DFT results

orthorhombic RhNiCo2Ru2 in Pmm2 | DFT (r2SCAN) (remark: doubtful: it includes the strain energy of another functional's geometry) | enthalpy of mixing ΔH_mix from the Pmm2 end members RuCoNi and RuCoRh: -0.541 meV atom⁻¹